| Formula | System | Theory | Remark | Energy relative to the wurtzite film [meV per formula unit] |
|---|---|---|---|---|
| AlN, layered hexagonal, buckling suppressed by constraint, Sc dopant on 41.7% of cation sites | film constrained in plane to the (0001) net of the wurtzite phase, equibiaxial strain +2%, alloy modeled by one Al28Sc20N48 SQS | HSE06 on r²SCAN+rVV10 geometries | not checked against measurements | 67.0 |